First-principles data

When Sr₂Ta₂O₇ (space group Cmc2₁) (+1.5% uniaxial strain along [010], other dimensions held) is calculated with PBEsol, the electron band mass is 0.67 m₀.
We ran r²SCAN+rVV10 on SnZnGe₂O₆ (space group R3) and found that its length of lattice vector a is 4.994 Å, its lattice parameter c is 18.94 Å, its mass per unit volume is 5.180 g/cm3 and its average nearest-neighbor distance ⟨d_NN⟩ is 1.921 Å.